Computed values

We ran r²SCAN+U on As2O4V [P4_2/mbc, tetragonal] and found that its atomic volume is 14.4 Å^3/atom.